Simulation summary

[MACE-MPA-0 (machine-learned potential)] LiAg3O2 (Pn-3m) (remark: doubtful: the cell and its end members may not have kept one structure): energy of mixing from Li2O and Ag2O in the Fm-3m structure = 111.1 meV/atom